First-principles data

According to SG4, the (100) face of MoNb₇ (I4/mmm) (11.5 Å film) (remark: doubtful: it includes the strain energy of another functional's geometry) has a specific surface energy of 2.48 J/m2.